First-principles data

PN$_9$S(001) (#14)
functional: r²SCAN+rVV10
surface energy: 0.13 J/m2

Rh (Fm-3m), (111) surface
functional: r2SCAN
surface energy: 2.27 J/m2

Lu7Bi8AlO32 (C2), (21-1) surface
functional: r2SCAN
surface energy: 0.98 J/m2

BaAg5 (P6/mmm), (10-10) surface
functional: r2SCAN
surface energy: 0.69 J/m2

CeCuGe (P63/mmc), (20-23) surface
functional: r2SCAN
surface energy: 1.25 J/m2

Sr-Mg-Ag compound SrMg$_4$Ag (#63), (150) face
functional: r2SCAN
surface energy: 0.62 J/m2

niobium monophosphide(20$\bar{2}$1) (#187)
functional: r²SCAN+rVV10
surface energy: 2.59 J/m2

Zr4GaC2 (P63/mmc), (0001) surface
functional: r2SCAN
surface energy: 1.67 J/m2